DFT results

1. Ag3 Pt1 [Pm-3m]: Eliashberg theory (on r²SCAN's linear response, with PBEsol's spin-orbit correction) Sommerfeld coefficient γ (r2SCAN, SOC-corrected where applicable) 3.34 mJ/(mol K²), T_c (anisotropic Eliashberg, r2SCAN, any SOC correction included) 0.0 K, λ_ep (r2SCAN, with any SOC correction) 0.12, T_c from the isotropic Eliashberg equations using r2SCAN with any SOC correction applied 0.0 K, twice the first moment of the Eliashberg function α²F(ω) 23.4 meV², ω_log (r2SCAN, with any SOC correction) 11.4 meV
2. dysprosium orthoferrite (DyFeO₃) [Pnma]: r²SCAN+U modulus of rigidity 92 GPa, Young's modulus 239 GPa
3. Co2 Fe1 Sc1(01-15) [R-3m]: r²SCAN surface energy σ 2.30 J/m²
4. Ag1 Al1 Mg2 Se4 [I-42m]: r²SCAN ΔE_f -1.11 eV atom⁻¹
5. La3 N6 V2 [I4/mmm]: r²SCAN theoretical density 6.58 g/cm³, signed distance to the hull of all other phases (positive above) -141 meV per atom, cohesion energy 6.06 eV atom⁻¹, density of states at the Fermi level 0.25 per eV per atom
6. Hf2RhAu3 [P4mm]: r²SCAN V/N 17.8 A^3/atom
7. Fe14O15 [P-1]: r²SCAN+U highest magnetic moment on any atom 3.94 Bohr magnetons, volume magnetization μ_0M 0.00 T, ferromagnetic stabilization energy relative to the lowest competing magnetic order -56 meV per magnetic atom
8. Ga3 Pd1 Pr1 [I-4m2]: r²SCAN V/N 19.2 A^3/atom